DFT results

When monoclinic TiTa2VC4 (P2/m, #10) is calculated with DFT (r2SCAN), the elastic constant (C46) is 18.9 GPa. We ran DFT (r2SCAN) on orthorhombic CaGa2S4 (Cccm, #66) and found that its mean Bader basin volume (Ca) is 14.4 Å³, its mean Bader basin volume (Ga) is 11.8 Å³ and its mean Bader basin volume (S) is 28.9 Å³.